Task: estimate the r2SCAN meta-GGA result for an In atom (neighbours O at 2.08, 2.21, 2.24 and 2.27 Å; H at 1.79 Å; nearest metal In at 3.31 Å; 1.79 Å from the defect) at an O vacancy holding one H (charge +1; as H on metal; the missing O was bonded to 3 In and 1 Zn; nearest metals In at 2.0 Å, Zn at 2.3 Å, In at 2.4 Å, In at 2.5 Å and Zn at 2.8 Å) in In-Ga-Zn oxide (amorphous, 2:1:3 metal atomic ratio) (remark: such values missed their lab check, which had only other elements; a learned potential made the glass).
Answer: ¹¹⁵In C_Q -414 MHz and ηQ 0.27

Task: estimate the r2SCAN meta-GGA result for a V_O carrying 2 extra F atoms near the amorphous SiO2/orthorhombic Hf0.5Zr0.5O2(100) interface (within non-crystalline SiO2, 1.9 Å from interface no. 1) (remark: one site in one model; the defect moves or rebonds away from this site; a nearby site is lower; a lower state of another sort isn't counted; not checked against measurements).
Answer: binding energy (positive if bound) relative to 2 free F atoms (Fermi level at the VBM of orthorhombic Hf0.5Zr0.5O2) 6.73 eV